At the PBEsol level, Zr2PtNi (Amm2) shows a bulk elastic modulus of 167 GPa.